Calculated properties

We ran TM on a neutral Ti vacancy in Ti2Ir2In (P4/mbm) (30-atom cell) and found that its density of states within about 0.4 eV of the Fermi energy is 0.706 states/eV per atom.
We ran HSE06 hybrid DFT on HfTe3Se (Ama2, orthorhombic) and found that its density of states within about 0.4 eV of the Fermi energy is 0.114 states/eV per atom and its energy relative to the composition-weighted average of HfTe4 and HfSe4 in their P4/mcc forms is 4.165 meV atom⁻¹.
We ran DFT (PBEsol) on C at the N position (site 4 of 8) in Mo3NbN4 (P3m1, trigonal) (C doping level: 4.17%) and found that its density of states within about 0.4 eV of the Fermi energy is 0.365 states/eV per atom.
We ran DFT (PBEsol) on Ir at the Fe position in Pt3Fe (P4/mmm, tetragonal) (1/8 substitution) and found that its density of states within about 0.4 eV of the Fermi energy is 1.026 states/eV per atom, its degree of spin polarisation around EF is -4.05 %, its total magnetic moment per cell is 4.308 μB and its largest atomic spin magnetic moment is 3.301 μB.
When Ba at the La position (16-fold site) in Zn2Pd5La2 (P4/mmm, tetragonal) (1/8 substitution) is calculated with SG4, the density of states within about 0.4 eV of the Fermi energy is 0.404 states/eV per atom.
When a neutral C vacancy defect in dizirconium carbide (P-3m1, trigonal) (27-atom host supercell) is calculated with r²SCAN+SOC, the density of states within about 0.4 eV of the Fermi energy is 0.794 states/eV per atom.
When a neutral In vacancy defect (site 2 of 5) in AlIn5N3As3 (Cm, monoclinic) (36-atom host supercell) is calculated with DFT (PBEsol), the density of states within about 0.4 eV of the Fermi energy is 0.226 states/eV per atom.
We ran r2SCAN meta-GGA on a neutral Ir antisite on the Cu site in CuIr7 (Fm-3m, cubic) (32-atom host supercell) and found that its density of states within about 0.4 eV of the Fermi energy is 0.956 states/eV per atom.